DFT results

Compound  Space group  Case  Functional  Remark  Theoretical bandgap energy [eV]  measured
orthorhombic F1 H1 Mg1  No. 46  -  LDA  -  4.72  -
tetragonal zinc phosphide  -  -  r2SCAN  -  0.70  band gap 1.5 eV (300 K, direct)
rhombohedral Al1 In5 P7 Sb1  No. 160  -  SG4  -  0.00  -
VNbO4  C2/c  -  PBEsol  -  0.00  -
triclinic Ag4 Hg2 S1 Se1 Si2 Te6  No. 1  -  PBE0  doubtful  1.17  -
orthorhombic N1 O2 Sc1 Zr1  No. 24  -  HSE06  -  3.38  -
trigonal Cd2 Mg1 S1 Se2  No. 156  -  GW (G₀W₀@HSE06)  -  1.39  -
rhombohedral Ba1 Cd2 Ge2 Li2  No. 166  uniaxial [1-100] strain of -1%  PBEsol  -  0.00  -
tetragonal Co1 Ta7  No. 139  -  HSE06  -  0.00  -
monoclinic gold(III) chloride (AuCl3)  No. 14  -  HSE06+D3  -  2.60  -
Eu3Sn2Se2Te3  C2/m  -  PBEsol  -  0.00  -
In5Br4I  C2/m  -  HSE06  -  1.78  -
SiGe3N4O2  P1  +1.5% biaxial strain in the (001) plane  r2SCAN  -  3.68  -
MgCdY6Al4  P4/mmm  -  HSE06  -  0.00  -
NbPt4Se8Te2  P3m1  at 1 GPa  LDA  -  0.00  -
monoclinic As2 In6 N1 P1 Sb2  No. 8  ε_biax = +1.2% in the (001) plane  HSE06  -  0.00  -